Formula & Space group & System & Theory & Remark & Result \\
\hline
Al$_3$GaInP$_5$ & Imm2 & - & HISS & - & calculated band gap 2.53 eV \\
ZrCu$_4$S$_4$ & I$\bar{4}$2m & (110)-plane biaxial strain: +0.8% & GGA-PBEsol & without LO-TO splitting & highest optical phonon frequency at Γ 431 cm⁻¹ \\
Cd$_2$YPO$_6$ & R$\bar{3}$ & - & HSE06 & - & calculated min. direct gap 3.614 eV \\
h-BN & P6$_3$/mmc & +3% shear deformation between [1$\bar{1}$00] and [0001] & r2SCAN+rVV10 & - & lowest zone-centre optic mode frequency (negative when imaginary) 51.65 cm⁻¹ \\
CrLu$_2$O$_6$ & I$\bar{4}$2m & - & GGA-PBEsol & - & formation enthalpy -2.81 eV/atom \\
NiHfY & P4/nmm & - & GGA-PBEsol & - & c$_{33}$ 152.0 GPa; c$_{44}$ 28.85 GPa; polarization-averaged intraband plasma energy 3.395 eV; in-plane Drude plasma frequency 3.611 eV; ω$_p$ ∥ c 2.915 eV; product of resistivity and electron mean free path, averaged over directions 13.32 10⁻¹⁶ Ω m² \\
Ti$_4$C$_3$Si & Pmm2 & - & SevenNet-l3i5 (machine-learned potential) & doubtful: it relaxed to a cell whose proportions differ from the given one's by over 8% & mean atomic volume 12.1 Å³ per atom \\
V5Pd & Cmmm & at 1.5 GPa & rev-vdW-DF2 & - & mean atomic volume 13.3 Å³ per atom \\
AlCu$_2$Ir & F$\bar{4}$3m & - & HSE12s & - & bulk modulus K 181 GPa \\
Cd1 Cl2 O2 Pb1 Sn1 & Cm & - & r2SCAN+rVV10 & - & theoretical density 6.137 g cm⁻³; mean distance to the closest neighbouring atom 2.336 Å; a-axis lattice constant 12.38 Å; b lattice parameter 3.718 Å; unit-cell edge length c 7.858 Å; conventional unit-cell parameter β 125.9 degrees \\
Ga$_6$P$_2$AsSb$_3$ & P3m1 & ε = +3.6% along [0001], all other strain components zero & GGA-PBEsol & - & lowest zone-centre optic mode frequency (negative when imaginary) 32.83 cm⁻¹ \\
elpasolite AlLiK$_2$H$_6$ & - & (001)-plane biaxial strain: +1.6% & WC & - & mean atomic volume 11.7 Å³ per atom \\
Sc3AlN4 & I4/mmm & - & HSE06 & - & calculated band gap 1.40 eV \\
HfMgO$_3$ & R$\bar{3}$ & at the lattice parameters of CdHfO$_3$ & GGA-PBEsol & - & lowest zone-centre optic mode frequency (negative when imaginary) 95.51 cm⁻¹; ⟨ε$_∞$⟩ 3.985; long-wavelength index of refraction (isotropic average) 1.996; n$_e$ − n$_o$ -0.142 \\
CsLiMgS2 & C2/m & - & MACE-MPA-0 (machine-learned potential) & - & lowest zone-centre optic mode frequency (negative when imaginary) 40.46 cm⁻¹ \\
AlZn$_2$Sr$_2$ & Immm & - & MS-B86bl & - & mean atomic volume 27.0 Å³ per atom \\